At the DD-PBE0 level, one F atom replacing one O atom in amorphous In-Ga-Zn oxide (In:Ga:Zn atomic ratio 2:1:3) (remark: a learned potential made the glass; not checked against measurements; a lower hop is often missed; one hop doesn't show how mobile it is) shows a std. dev. over sites of the minimum single-hop F migration energy, charge state +1 of 0.79 eV.

At the PBEsol on HSE06 geometries level, Si on Al's site next to a vacancy of Al in wurtzite AlN [P63mc] (charge -1, spin 1/2, about C1 symmetry, nucleus: N with 3 Al at 1.87 to 1.88 Å, with the most spin) shows a ¹⁴N isotropic hyperfine coupling constant of 18.8 MHz, a ¹⁴N dipolar HFCC A_dip (A∥ = A_iso + 2A_dip) of 27.5 MHz, a ¹⁴N NQCC of 3.84 MHz and a Voronoi spin population of the atom of 0.613 electrons.

According to hybrid DFT (HSE06), the fluorine interstitial adjacent to substitutional nitrogen on the oxygen site in α-quartz SiO2 (total magnetic moment 0 μB for q = 0 and 1 μB for q = -1) has an acceptor ionization energy (0/-1) of 4.53 eV and a (0/-1) thermodynamic transition level below the conduction band edge of 3.29 eV.

At the DFT (r2SCAN) level, Gd on Al's site in Ga7AlAs8 [F-43m] (an ordered alloy) shows a Q_Bader(Gd), q = 0 of 1.66 e.

According to DFT (r2SCAN), an O atom (bonded to 2 In and 1 Ga; 2.65 Å from the defect) at interstitial H (charge -1; as H on metal; nearest metals In at 1.9 Å, In at 1.9 Å, Ga at 2.3 Å, In at 3.2 Å and Ga at 3.3 Å) in non-crystalline In-Ga oxide of metal composition In:Ga = 2:1 (remark: such values missed their lab check; a learned potential made the glass; usually not the lowest form at this charge) has a ¹⁷O C_Q of 3.93 MHz and an asymmetry parameter η of the electric field gradient tensor of 0.53.

According to ωB97M-V/SMD//B3LYP-D4, Si–O bond cleavage in Si(OSiH3)F2-OSiH3 (a cluster model of SiO2) by HF2⁻ in aqueous solution (1 extra explicit water, etchant concentration 1 mol dm⁻³, secondary associative pathway (the lowest path found is another)) (remark: this method missed its lab check; with so few waters the barrier may be far off) has a maximum Gibbs energy rise from the reactants or any minimum to a later transition state at 25 °C of 39.2 kJ mol⁻¹.

At the DFT (r2SCAN) level, P bound to the N vacancy in cubic TiN [Fm-3m, #225] (P in 6-fold Ti coordination) (remark: rough, from a coarse k-mesh) shows a relaxation volume of 12.3 Å3.

At the DFT (r2SCAN) level, substitutional cadmium on the indium site in tetragonal ordered In0.5Al0.5P [P-4m2, #115] shows a number of unpaired electrons per defect of charge 0 of 1, a number of unpaired electrons per defect of charge -1 of 0.0 and a Cd local moment for q = 0 (PAW sphere) of 0.03 μ_B.

According to r2SCAN+rVV10 with HSE06 band edges, substitutional rhenium on the aluminum site in cubic ordered AlSb0.75As0.25 [P-43m, #215] (ordered alloy, chemical potentials referenced to the elemental phases) (remark: not checked against measurements) has a defect formation energy at mid-gap of 3.91 eV and a ground-state defect charge for E_F − E_V = E_g/2 of 0.00 e.

According to RPBE on r2SCAN geometries, vacancy-assisted beryllium migration in hexagonal NbN [P-6m2, #187] (substituting for Nb, as a complex with a vacant Nb site) (remark: the same calculation in r2SCAN missed its lab check) has an activation energy of diffusion at a fixed vacancy concentration of 1.31 eV.

At the binary-encounter-Bethe (BEB) theory on G0W0 levels//ωB97X-D3(BJ) level, gaseous NbCl5(OMe2) (name: pentachloro(dimethyl ether)niobium) (remark: not checked against measurements) shows an ionization rate constant K_iz for Maxwellian electrons at T_e = 2 eV of 5.9e-16 m³/s, an ionization rate constant K_iz for Maxwellian electrons at T_e = 3 eV of 5.6e-15 m³/s, an ionization rate constant K_iz for Maxwellian electrons at T_e = 5 eV of 3.9e-14 m³/s and an ionization rate constant K_iz for Maxwellian electrons at T_e = 10 eV of 2.1e-13 m³/s.

According to ωB97M-V//ωB97X-D3(BJ), gaseous Co(CO)2(py) (name: dicarbonyl(pyridine)cobalt) (remark: not checked against measurements; a ground state's spin is unsure; spin-contaminated) has an electron affinity E(optimized neutral) − E(optimized anion) of 0.62 eV.